Calculated properties

Compound  Symmetry  Functional  Result
Hf6ON  P-31c  r2SCAN  unscreened free-carrier plasma energy ħω_p 2.05 eV; smallest principal Drude plasma energy ħω_p 1.82 eV; first (lowest) plasmon energy 16.72 eV; αs (opaque sample) 48 %; luminous transmittance of a 10 nm thick film 25 %; hyperbolic window width 0.00 eV
Ti2GaAl5  Pbam  r2SCAN  unscreened free-carrier plasma energy ħω_p 5.28 eV; smallest principal Drude plasma energy ħω_p 5.04 eV; first (lowest) plasmon energy 16.45 eV; αs (opaque sample) 41 %; luminous transmittance of a 10 nm thick film 25 %; hyperbolic window width 0.00 eV
Sc2AsTe  P6_3/mmc  r2SCAN  unscreened free-carrier plasma energy ħω_p 3.27 eV; smallest principal Drude plasma energy ħω_p 1.16 eV; first (lowest) plasmon energy 16.99 eV; αs (opaque sample) 60 %; luminous transmittance of a 10 nm thick film 43 %; hyperbolic window width 0.47 eV
intermetallic BaZn4Ga2  Cmmm  r2SCAN  unscreened free-carrier plasma energy ħω_p 5.86 eV; smallest principal Drude plasma energy ħω_p 5.52 eV; first (lowest) plasmon energy 11.50 eV; quasi-static Q_LSPR (−ε1/ε2) at 633 nm 0.05; αs (opaque sample) 34 %; luminous transmittance of a 10 nm thick film 15 %
ordered VW0.5Mo0.5  P4/mmm  r2SCAN  unscreened free-carrier plasma energy ħω_p 7.67 eV; first (lowest) plasmon energy 11.57 eV; quasi-static Q_LSPR (−ε1/ε2) at 633 nm 0.00; αs (opaque sample) 34 %; luminous transmittance of a 10 nm thick film 16 %; hyperbolic window width 0.00 eV
intermetallic CoRu4Ir4  I4/mmm  r2SCAN  unscreened free-carrier plasma energy ħω_p 6.18 eV; smallest principal Drude plasma energy ħω_p 6.00 eV; quasi-static Q_LSPR (−ε1/ε2) at 633 nm 0.60; αs (opaque sample) 22 %; luminous transmittance of a 10 nm thick film 8 %; hyperbolic window width 0.00 eV
Cu2GeTe2S  Imm2  r2SCAN  unscreened free-carrier plasma energy ħω_p 1.96 eV; smallest principal Drude plasma energy ħω_p 1.38 eV; first (lowest) plasmon energy 16.73 eV; αs (opaque sample) 64 %; luminous transmittance of a 10 nm thick film 60 %; hyperbolic window width 0.00 eV
Ti2N  R-3m  r2SCAN  unscreened free-carrier plasma energy ħω_p 3.34 eV; smallest principal Drude plasma energy ħω_p 2.13 eV; first (lowest) plasmon energy 14.37 eV; αs (opaque sample) 45 %; luminous transmittance of a 10 nm thick film 26 %; hyperbolic window width 0.00 eV
Sc2Pd6B (scandium palladium boride)  P4/mmm  r2SCAN  unscreened free-carrier plasma energy ħω_p 3.02 eV; smallest principal Drude plasma energy ħω_p 2.02 eV; αs (opaque sample) 44 %; luminous transmittance of a 10 nm thick film 15 %; hyperbolic window width 0.00 eV; average interband ε₂ between 800 and 2500 nm 23
TaMoB2  Amm2  r2SCAN  unscreened free-carrier plasma energy ħω_p 6.00 eV; smallest principal Drude plasma energy ħω_p 5.23 eV; αs (opaque sample) 40 %; luminous transmittance of a 10 nm thick film 26 %; hyperbolic window width 0.00 eV; average interband ε₂ between 800 and 2500 nm 31
MgRhSn  F-43m  r2SCAN  unscreened free-carrier plasma energy ħω_p 6.91 eV; first (lowest) plasmon energy 14.68 eV; quasi-static Q_LSPR (−ε1/ε2) at 633 nm 0.82; αs (opaque sample) 28 %; luminous transmittance of a 10 nm thick film 39 %; average interband ε₂ between 800 and 2500 nm 26
intermetallic Ca4MgAg5  P4/mmm  r2SCAN  unscreened free-carrier plasma energy ħω_p 6.02 eV; first (lowest) plasmon energy 10.11 eV; quasi-static Q_LSPR (−ε1/ε2) at 633 nm 1.4; αs (opaque sample) 25 %; luminous transmittance of a 10 nm thick film 44 %; hyperbolic window width 0.00 eV
intermetallic LaAg2Ga  Amm2  r2SCAN  unscreened free-carrier plasma energy ħω_p 3.07 eV; smallest principal Drude plasma energy ħω_p 2.72 eV; first (lowest) plasmon energy 11.40 eV; quasi-static Q_LSPR (−ε1/ε2) at 633 nm 0.25; αs (opaque sample) 38 %; luminous transmittance of a 10 nm thick film 25 %
intermetallic MgCoRh2  P4/mmm  r2SCAN  unscreened free-carrier plasma energy ħω_p 4.82 eV; smallest principal Drude plasma energy ħω_p 4.08 eV; quasi-static Q_LSPR (−ε1/ε2) at 633 nm 0.22; αs (opaque sample) 36 %; luminous transmittance of a 10 nm thick film 16 %; hyperbolic window width 0.00 eV
intermetallic Ba2Zn4Ga3Sn  P-4m2  r2SCAN  unscreened free-carrier plasma energy ħω_p 4.95 eV; smallest principal Drude plasma energy ħω_p 3.70 eV; first (lowest) plasmon energy 11.35 eV; quasi-static Q_LSPR (−ε1/ε2) at 633 nm 0.02; αs (opaque sample) 39 %; luminous transmittance of a 10 nm thick film 24 %
intermetallic ScTi4Pt5  P4/mmm  r2SCAN  unscreened free-carrier plasma energy ħω_p 5.12 eV; smallest principal Drude plasma energy ħω_p 4.99 eV; first (lowest) plasmon energy 12.34 eV; quasi-static Q_LSPR (−ε1/ε2) at 633 nm 0.31; αs (opaque sample) 39 %; luminous transmittance of a 10 nm thick film 25 %